Within rev-vdW-DF2, CH3CH2OH* dissociation to CH3CHOH* and H* on Rh(111) with 1.9 preadsorbed methylcyclopentadienyl groups per nm² (lateral cell area: 1.57 nm²) (remark: this method missed its lab check on clean surfaces' barriers; it binds differently on the clean surface; the clean surface's cell may differ in width) is found to have a transition-state energy relative to that on the clean surface, both referenced to the gas phase of 0.11 eV.
I loss from adsorbed SiH2I2 to give SiH2I* and I* on the Co/Si termination of CoSi(100) in the presence of preadsorbed Si (13.7 atoms nm⁻²) (lateral cell area: 1.17 nm²) was studied in r2SCAN+rVV10//rev-vdW-DF2 (remark: the same calculation in rev-vdW-DF2 missed its lab check on clean surfaces' barriers; the slab's lower magnetic state isn't used; it binds differently on the clean surface), where its transition-state energy relative to that on the clean surface, both referenced to the gas phase equals 2.34 eV.
the reaction CH3CH2I* → CH3CHI* + H* on Ru(0001) precovered with 5.9 Cl per nm² (1.02 nm² cell) was studied in optB88-vdW//rev-vdW-DF2 (remark: the same calculation in rev-vdW-DF2 missed its lab check on clean surfaces' barriers; the barrier may be too high, as the path starts above the reactants' lowest state; the clean surface's value is doubtful), where its transition-state energy relative to that on the clean surface, both referenced to the gas phase equals 0.98 eV.
the reaction Si2Cl6* → 2 SiCl3* on Ni/Si-terminated NiSi(111) precovered with 1.7 CH2CHCH2 per nm² (1.16 nm² cell) was studied in r2SCAN+rVV10//rev-vdW-DF2 (remark: the same calculation in rev-vdW-DF2 missed its lab check on clean surfaces' barriers; the layer rearranges into a higher form than its reference, and a lower one may exist; DFT didn't follow the whole path; the clean surface's value is doubtful; it binds differently on the clean surface), where its transition-state energy relative to that on the clean surface, both referenced to the gas phase equals 0.53 eV.